TaIrCo2 in P4/mmm, Ag substituting for Ir, 1 in 8 / PBE / near-Fermi-level density of states (DOS, window half-width ≈ 0.4 eV): 0.865 states/eV per atom
Cu3P (copper(I) phosphide) in P-3c1, neutral Cu vacancy (V_Cu) (next to 9 Cu and 3 P), supercell of 24 atoms / PBE / near-Fermi-level density of states (DOS, window half-width ≈ 0.4 eV): 0.190 states/eV per atom
NbRuCuAl in Pmmm, neutral Cu vacancy (V_Cu), supercell of 32 atoms / r2SCAN / near-Fermi-level density of states (DOS, window half-width ≈ 0.4 eV): 0.514 states/eV per atom
Nb2VCN2 in I4/mmm / optB86b-vdW / near-Fermi-level density of states (DOS, window half-width ≈ 0.4 eV): 0.545 states/eV per atom